DFT results

Formula	Space group	Theory	Result
GaGeSe	R3̄m	r2SCAN+rVV10	hydrostatic pressure coefficient of the energy gap -27.9 meV/GPa; computed volumetric deformation potential of the energy gap 0.95 eV; computed volume deformation potential of the minimum direct band gap 0.95 eV; bulk modulus 33.9 GPa
TiTa3	P4/mmm	r2SCAN	main component Vzz of the EFG tensor at Ti 0.62 ×10²¹ V/m²; EFG asymmetry parameter η at the Ti site 0.00; Ti NQCC (absolute value) 3.68 MHz; Ti NQR frequency ν_NQR (highest line) 0.788 MHz